Computed values

Crystal & Space group & Method & Result \\
\hline
Ca2MnIr3Si4 & P-4m2 & DFT-r2SCAN & shortest Ir–Si distance 2.40 Å; shortest Mn–Si distance 2.44 Å; shortest Ca–Si distance 3.10 Å \\
Sr2Mg3H10 & C2/m & DFT-r2SCAN & electron effective mass m* 0.73 m_e \\
Sr2LaPd9 & P63/mmc & DFT-r2SCAN & abs(C_Q) for La 64.2 MHz; highest pure quadrupole resonance frequency of lanthanum 13.8 MHz \\
SrPd2Al & R-3m & DFT-r2SCAN & ħω_p (intraband, unscreened) 5.75 eV; smallest principal Drude plasma energy ħω_p 2.95 eV; position of the lowest plasmon resonance 6.73 eV; −ε_1/ε_2 at 633 nm 1.1; opaque-surface solar absorptance α_sol 34 %; luminous transmittance of a 10 nm thick film 53 % \\
Sr2Cu2CoAlO7 & Ima2 & r2SCAN+U & average Bader volume of Sr 16.3 Å3; average Bader volume of Cu 9.6 Å3; average Bader volume of Co 10.7 Å3; average Bader volume of Al 3.6 Å3; average Bader volume of O 13.4 Å3 \\
Sc3Fe2Si4 & C2/m & DFT-r2SCAN & bulk elastic modulus 111 GPa \\
CsRbK2V2O7 & C2/m & DFT-r2SCAN & EFG V_zz (V) 3.15 ×10²¹ V/m²; η_Q(V) 0.35; abs(C_Q) for V 3.97 MHz; highest pure quadrupole resonance frequency of vanadium 0.839 MHz \\
ZnZr6N4 & Cmcm & DFT-HSE06 & computed E_gap 0.00 eV \\